First-principles data

Crystal	Symmetry	System	Method	Calculated band gap [eV]	expt.
ordered Sn0.75Ge0.25S0.5Se1.5	P3m1, no. 156	-	HSE12	0.85	-
hafnon (hafnium silicate)	-	at 5 GPa	HSE06	6.89	HfSiO4 (amorphous) at ambient pressure: band gap = 6.0 eV
Hf4GeC2P	P-6m2, no. 187	-	HISS	0.00	-
Ruddlesden-Popper ZrBa2O4	-	sheared by +6.75% between the [110] and [001] axes	PBE0	5.34	-
AlCsSbH	R3m, no. 160	-	HSE06	2.37	-
GaB2P3	P3m1	-	TASK	0.55	-
Al5Rh2Ru3	P2/m, no. 10	-	HSE06	0.00	-
ScGaAl2N4	Pmm2	+3% biaxial strain in the (001) plane	r2SCAN	3.04	-
wurtzite silicon carbide	-	uniaxially strained by +1% along [11-20], zero transverse strain	TASK	3.06	unstrained SiC (2H, P63mc): band gap = 3.2 eV
ordered Mg0.75Zn0.25O	Pm-3m, no. 221	-4.5% uniaxial strain parallel to [111]	GW (G0W0@r2SCAN)	5.04	-
TlLi2PBr6	R-3, no. 148	-	HSE06	2.83	-
Sr2CaPbTe4	P2/m	+0.5% uniaxial strain along [001]	LDA	1.98	-
SnMgO2	I4mm, no. 107	-	DD-r2SCANH	3.95	-
ZnPt2Y2	Immm, no. 71	-	r2SCAN	0.00	-
Cu2MgGeTe4	I-42m, no. 121	at 6 GPa	HSE06	1.05	-
SrBi2O4	C2/m	-1.5% biaxial strain in the (100) plane	PBE0+SOC	4.31	-
ordered Sn0.5Ge0.5S0.25Se0.5Te0.25	Pmm2, no. 25	-	MS-B86bl	0.00	-
Fe2C (diiron carbide)	I4/mcm, no. 140	-	PBEsol+SOC	0.00	-
CuSrLiF6	P312, no. 149	+1.5% uniaxial strain parallel to [1-100]	r2SCAN+D4	2.11	-
InCu2	C2/c, no. 15	-	HSE06	0.00	-
Sr2AuAs	Fm-3m	on the lattice of Ba2AuAs	LDA	0.47	-
ordered Zr0.75Ti0.25Se0.5Te1.5	P2/m, no. 10	(001) in-plane biaxial strain of +1%	r2SCAN	0.00	-
BeSr3N2O	P4/mmm, no. 123	same cell size and shape as Ca3BeN2O	TASK	1.99	-
Mg2SrBa2As4	C2/m, no. 12	-	HSE06	0.50	-